First-principles data

CoGa on GaAs(110) by r²SCAN -> areal energy density of the interface 0.78 J m-2